Calculated properties

scandium chromium aluminum carbide Sc2Cr4Al3C3 [#12], spin-restricted
functional: r2SCAN
crystallographic density D_x: 4.62 g/cm³
cohesion energy: 4.99 eV per atom
density of states at the Fermi level: 0.838 per eV per atom